Formula  Case  Functional  Remark  Result
alumina  V_Al-mediated Si_Al diffusion, corundum, q = -2  DFT-r2SCAN  this method missed its lab check  migration barrier (within the (0 0 1) plane) 2.32 eV
rutile tin dioxide  antimony–vacancy complex (SbSn–VSn)  DFT-HSE06  the host may rearrange around Sb_Sn–v_Sn(0); Sb_Sn–v_Sn can rearrange into a lower defect  metastable transition level above valence band (0/-1) 2.20 eV; metastable transition level below conduction band (0/-1) 0.65 eV